{"formula": "tetragonal CuAgIn2Se4", "sg": "I-4, tetragonal", "xc": "GGA-PBE", "K_0 [GPa]": 49}
{"formula": "trigonal ScInAl2N4", "sg": "P3m1, trigonal", "case": "(11-20) surface, 8.3 Å thick film", "xc": "GGA-PBE", "remark": "doubtful: it includes the strain energy of another functional's geometry", "γ_surf [J m-2]": 1.35}
{"formula": "alpha-quartz GeO2", "xc": "LAK", "remark": "doubtful: it includes the strain energy of another functional's geometry", "ΔH_f [eV/atom]": -1.80, "experimental value": "formation enthalpy -552.3 kJ/mol (hexagonal, 298 K)"}
{"formula": "orthorhombic W3MoGeSi7", "sg": "Amm2, orthorhombic", "xc": "r²SCAN", "near-Fermi-level density of states (DOS, window half-width ≈ 0.4 eV) [states/eV per atom]": 0.107}
{"formula": "MoVS2Se2", "sg": "P3m1", "case": "neutral S-on-Se antisite (next to 3 Mo), 24-atom cell, from the pure elements", "xc": "PET-OMat-S (machine-learned potential)", "remark": "doubtful: it includes the strain energy of another functional's geometry", "formation energy [eV]": -0.42}
{"formula": "HfO2", "sg": "P42/nmc", "case": "(100) surface, 7.1 Å film", "xc": "PBE0@PBE", "ionization potential (IP) [eV]": 7.33}
{"formula": "rhombohedral Al2PAs", "sg": "R3m, rhombohedral", "case": "(11-20) surface, 7.9 Å thick film", "xc": "PBE+D3(BJ)", "remark": "doubtful: it includes the strain energy of another functional's geometry", "γ_surf [J m-2]": 1.03}
{"formula": "trigonal NaLiAl2S4", "sg": "P3m1, trigonal", "case": "(11-20) surface, 3.8 Å thick film", "xc": "GGA-PBE", "E_vac − E_CBM [eV]": 2.98}
{"formula": "trigonal Ga2AlAs3", "sg": "P3m1, trigonal", "case": "(11-20) surface, 10.1 Å thick film", "xc": "r2SCAN+D3(BJ)", "computed band gap [eV]": 1.04}
{"formula": "MgCr2O4", "sg": "Fd-3m", "case": "neutral Mg-on-Cr antisite, 28-atom cell", "xc": "r²SCAN", "remark": "not the ground state", "cell spin magnetic moment [μB]": 20, "maximum site-projected spin moment [μB]": 2.877}
{"formula": "GaAl2As3", "sg": "Cm", "xc": "mBJ", "computed largest eigenvalue gap in the neighborhood of the Fermi level [eV]": 2.166, "computed E_gap (HOMO-LUMO) [eV]": 2.166}
{"formula": "hexagonal CoZn", "sg": "P63/mmc, hexagonal", "case": "(10-10) surface, 9.0 Å thick film", "xc": "GGA-PBE", "mean nearest-neighbour distance [Å]": 2.466, "slab thickness between the outermost nuclei [Å]": 7.379, "shortest interatomic distance [Å]": 2.344}
{"formula": "WC-type NbN", "sg": "P-6m2", "case": "(11-20) surface, 10.3 Å film", "xc": "GGA-PBEsol", "electron work function [eV]": 4.15, "experimental value": "NbN (phase not stated): work function 3.92 eV"}
{"formula": "monoclinic InGa2Al2As4P", "sg": "Cm, monoclinic", "xc": "WC", "remark": "doubtful: it includes the strain energy of another functional's geometry", "mixing energy relative to InGa2Al2As5 and InGa2Al2P5 in the Cm structure [meV per atom]": 5.277}
{"formula": "monoclinic Hf5MnAs4", "sg": "C2/m, monoclinic", "xc": "GGA-PBEsol", "average nearest-neighbor distance around Mn (CN = 8) [Å]": 2.715, "average nearest-neighbor distance around Hf (CN = 8) [Å]": 2.824}
{"formula": "rhombohedral GeSb2S2Te2", "sg": "R3m, rhombohedral", "case": "two-dimensional crystal, thickness of 2 layers", "xc": "rSCAN", "remark": "doubtful", "ionization potential (IP) [eV]": 4.13}